Simulation summary

| Crystal | Space group | Case | Theory | Result |
|---|---|---|---|---|
| Pt4AgTiCu4 | Pmmm | -4.5% biaxial strain in the (100) plane | r2SCAN | DOS near E_F (about ±0.2 eV) 0.367 states/eV per atom; strain-induced change in total energy 37.87 meV atom⁻¹; half-trace of the in-plane stress tensor (compression negative) -9.390 GPa |
| Nb3Mo5 | No. 5 | - | HSEsol | DOS near E_F (about ±0.2 eV) 0.387 states/eV per atom |